zinc blende BP in F4̄3m, under 4 GPa pressure / PBE / electron band mass 0.31 m_0 [experiment: BP (zincblende, F-43m) at ambient pressure: electron mass = 0.67 m_e (300 K)]